Simulation summary

formula	case	method	d_min(H-W) [angstrom]	Bader-analysis charge state of the hydrogen solute (negative = electrons gained) [e]	segregation-induced normal expansion of the grain boundary, relative to the undecorated boundary [angstrom]
H-decorated Σ5 (210)[001] symmetric tilt grain boundary in bcc W	interstitial, 1.11 solute atoms/nm²	r²SCAN	1.96	-0.53	0.02